Computed values

sodium lanthanum titanate (space group R3) | DFT-r2SCAN | mass density: 5.08 g/cm^3 | crystal binding energy relative to isolated atoms: 6.46 eV atom⁻¹
ScTc2 (space group Fd-3m) | a calculation of the electrons' pair interaction (RPA screening on LDA's bands, with Morel-Anderson retardation) | renormalised Coulomb pseudopotential (phonon energy 25 meV): 0.11
TaO2(CNO) (space group C2/m) | r2SCAN+rVV10 | net magnetic moment μ: 0.00 μB per atom
Chevrel-phase NaMo6Se8 | DFT-r2SCAN | total solar absorptance of a smooth, flat surface: 64 % | light transmittance τ_v of a layer of thickness 200 nm under daylight illumination: 0.0 % | principal plasma energy ratio ħω_p,mid/ħω_p,max: 1 | spectral reflectance at 555 nm: 41 % | plasmonic quality factor −ε_1/ε_2 at 555 nm: 0.00 | variation of reflectance R with polarisation at 555 nm: 0 points
CaBe(CO3)2 (space group C2) | r2SCAN+rVV10 | volume per atom: 10.1 Å³/atom
PdSiS (space group Pca2_1) | HSE06 with spin-orbit coupling | E_g,dir − E_g (HSE06+SOC): 0.42 eV | HSE06 energy gap without minus with spin-orbit interaction: 0.01 eV
Y2MgRu2 (space group I4/mmm) | DFT-r2SCAN | mass density: 6.38 g/cm^3 | signed distance to the hull of all other phases (positive above): 196 meV atom⁻¹ | crystal binding energy relative to isolated atoms: 4.60 eV atom⁻¹ | density of states at the Fermi level: 0.53 per eV per atom
Sc2NH2 (space group P-3m1) | DFT-r2SCAN | signed distance to the hull of all other phases (positive above): 5 meV atom⁻¹